{"compound": "Eu2 Fe1 H6", "space_group": "Fm-3m", "system": "+1% biaxial strain in the (001) plane, other dimensions held", "method": "PBEsol+SOC", "computed band gap [eV]": 0.00}
{"compound": "Ru1 Ta2 W1", "space_group": "Fm-3m", "method": "SevenNet-l3i5 (machine-learned potential)", "average volume per atom [Å³ per atom]": 16.6}
{"compound": "Hf5 Ta1", "space_group": "P-62m", "method": "PBEsol", "formation energy per atom [eV/atom]": 0.09}
{"compound": "Mg1 Pb2 S1 Se2", "space_group": "Imm2", "system": "+0.75% uniaxial strain along [100]", "method": "r²SCAN", "lowest Γ-point phonon frequency excluding acoustic modes (imaginary reported as negative) [cm-1]": -31.67, "mean electronic dielectric constant ε_∞": 11.16, "n_∞ (orientational average)": 3.341}
{"compound": "Ca2Sn2GeP", "space_group": "P4mm", "method": "LDA", "DOS near E_F (about ±0.2 eV) [states/eV per atom]": 0.424}
{"compound": "Ag1 Au3 Zn4", "space_group": "R-3m", "system": "+3.38% shear strain between [0001] and [11-20]", "method": "r2SCAN+D3(BJ)-ATM+SOC", "computed band gap [eV]": 0.00}
{"compound": "PbGe2Si5", "space_group": "R3m", "method": "SevenNet-l3i5 (machine-learned potential)", "formation energy per atom [eV/atom]": 0.20}
{"compound": "Ga1 Rh1 Ru1 Ta1", "space_group": "F-43m", "method": "MS0", "DOS near E_F (about ±0.2 eV) [states/eV per atom]": 0.984, "Fermi-surface average of v_F [10⁵ m/s]": 2.376}
{"compound": "Au1 O2 Rh1", "space_group": "P63/mmc", "method": "PET-MAD-S 1.6 (machine-learned potential)", "compression modulus [GPa]": 186}
{"compound": "LiSrIrH6", "space_group": "F-43m", "method": "PBEsol", "CBM effective mass [m_0]": 0.50}
{"compound": "Cu3 In1", "space_group": "Pm-3m", "method": "r2SCAN+rVV10", "formation energy per atom [eV/atom]": 0.02}
{"compound": "Au2Al", "space_group": "C2/m", "method": "PBEsol", "DOS near E_F (about ±0.2 eV) [states/eV per atom]": 0.248}
{"compound": "Y2Ag2Se3S", "space_group": "Cm", "system": "at 2 GPa", "method": "PBEsol", "lowest Γ-point phonon frequency excluding acoustic modes (imaginary reported as negative) [cm-1]": 56.34, "mean electronic dielectric constant ε_∞": 8.747, "n_∞ (orientational average)": 2.958}
{"compound": "F2 Li1", "space_group": "P-1", "method": "HSEsol", "computed minimum vertical band gap [eV]": 4.393}
{"compound": "K2CuCl", "space_group": "Cmcm", "system": "on the lattice of K2CuBr", "method": "r²SCAN", "remark": "doubtful: a control may not isolate what it is meant to, or may not be quite as described; without LO-TO splitting", "top zone-centre optical mode [cm-1]": 221}
{"compound": "Ag1 Cu3 Rh1", "space_group": "P2/m", "method": "PET-OMat-S (machine-learned potential)", "average volume per atom [Å³ per atom]": 13.6}